DFT results

- amorphous Mo58Ti16P14Nb12: r2SCAN meta-GGA (remark: a learned potential made the glass) Kubo–Greenwood ρ_dc at 300 K 144 μΩ·cm
- Zr–Bi–Ti–O glass (17.5 at.% Zr, 9.8 at.% Bi, 7.7 at.% Ti and 65 at.% O): r2SCAN+rVV10 (remark: a learned potential made the glass) average BEC of Bi 4.28 e, average BEC of O -2.62 e, average BEC of Ti 4.83 e, average BEC of Zr 5.23 e
- Ta–Bi–Zn–Al–O glass (19.1 at.% Ta, 8.2 at.% Bi, 3 at.% Zn, 2.6 at.% Al and 67.1 at.% O): r2SCAN+rVV10 (remark: a learned potential made the glass; this method failed its lab check; its conductivities tend to be low) κ_AF at 100 K 0.337 W/m-K, κ_AF at 150 K 0.456 W/m-K, κ_AF at 200 K 0.545 W/m-K, κ_AF at 250 K 0.610 W/m-K, κ_AF at 400 K 0.719 W/m-K, κ_AF at 500 K 0.755 W/m-K
- La2O3 glass, H_{i}: HSE06 hybrid DFT (remark: this method missed its lab check; a learned potential made the glass) 1σ site-to-site variation in the vertical trap level above E_V, charge state change 0 to +1 0.22 eV, 1σ site-to-site variation in the vertical trap level above E_V, charge state change -1 to 0 0.13 eV
- glassy ZrTaP (atomic ratio Zr:Ta:P = 63:31:6): r2SCAN meta-GGA (remark: a learned potential made the glass) ρ 9.075 g/cm³, CN_avg 12.303, average bond distance 3.107 angstrom, ΔE_form -0.021 eV per atom
- Al–B–Si–O–N glass (16.8 at.% Al, 13.8 at.% B, 12.5 at.% Si, 29 at.% O and 27.9 at.% N): r2SCAN+rVV10 (remark: a learned potential made the glass) average BEC of Al 2.84 e, average BEC of B 2.08 e, average BEC of N -2.20 e, average BEC of O -1.91 e, average BEC of Si 3.22 e
- amorphous C82H18 at 2.656 g/cm³: r2SCAN+rVV10 (remark: a learned potential made the glass) elastic modulus 462.730 GPa, CN_avg 3.556, average bond distance 1.506 angstrom, ΔE_form 0.454 eV per atom, pressure (p) 9.677 GPa
- Hf–Al–O–N glass (20.5 at.% Hf, 19.7 at.% Al, 38.3 at.% O and 21.5 at.% N): r2SCAN+rVV10 (remark: a learned potential made the glass; this method failed its lab check; its conductivities tend to be low) κ_AF at 600 K 1.03 W/m-K
- Al–Si–Y–O–N glass (15.6 at.% Al, 11.7 at.% Si, 11.7 at.% Y, 53.6 at.% O and 7.3 at.% N): r2SCAN+rVV10 (remark: a learned potential made the glass; this method failed its lab check; its conductivities tend to be low) κ_AF at 600 K 1.07 W/m-K
- Hf–Ti–Ta–Zr–O glass (17.6 at.% Hf, 7.2 at.% Ti, 4.2 at.% Ta, 3.6 at.% Zr and 67.4 at.% O): r2SCAN+rVV10 (remark: a learned potential made the glass; this method failed its lab check; its conductivities tend to be low) κ_AF at 100 K 0.410 W/m-K, κ_AF at 150 K 0.578 W/m-K, κ_AF at 200 K 0.708 W/m-K, κ_AF at 250 K 0.804 W/m-K, κ_AF at 400 K 0.964 W/m-K, κ_AF at 500 K 1.01 W/m-K
- amorphous Zr55Hf33Al12 oxynitride with 36% N: r2SCAN+rVV10 (remark: a learned potential made the glass) ρ 6.746 g/cm³, elastic modulus 148.286 GPa, average cation coordination number 5.787, average bond distance 2.110 angstrom, ΔE_form -2.853 eV per atom
- amorphous SnO2, Mo on Sn's site: HSE06 hybrid DFT (remark: this method failed its lab check; a learned potential made the glass; only 2 of 6 sites gave a value) standard deviation over sites of the 0/-1 transition level above the valence band edge 0.20 eV, standard deviation over sites of the +1/-1 transition level above the valence band edge 0.12 eV
- GeTeSe glass (atomic ratio Ge:Te:Se = 47:36:17): r2SCAN with HSE06's shift (remark: a learned potential made the glass; this method failed a lab check: Tauc gap, between like materials) theoretical optical band gap (Tauc) 0.467 eV
- Sn–In–Ga–O glass (22.4 at.% Sn, 8.5 at.% In, 4.6 at.% Ga and 64.5 at.% O): r2SCAN+rVV10 (remark: a learned potential made the glass; this method failed its lab check; its conductivities tend to be low) κ_AF at 100 K 0.432 W/m-K, κ_AF at 150 K 0.575 W/m-K, κ_AF at 200 K 0.675 W/m-K, κ_AF at 250 K 0.745 W/m-K, κ_AF at 400 K 0.855 W/m-K, κ_AF at 500 K 0.889 W/m-K
- Si–Y–Al–O glass (26.4 at.% Si, 4.9 at.% Y, 3.5 at.% Al and 65.3 at.% O): a learned potential ρ 2.622 g/cm³, number of atoms per unit volume 68.279 atoms/nm³, average cation coordination number 4.296
- Hf–Si–Nb–O glass (16.4 at.% Hf, 13.1 at.% Si, 3.3 at.% Nb and 67.2 at.% O): r2SCAN+rVV10 (remark: a learned potential made the glass) high-frequency dielectric constant ε_∞ 3.43, static permittivity ε_s 12.4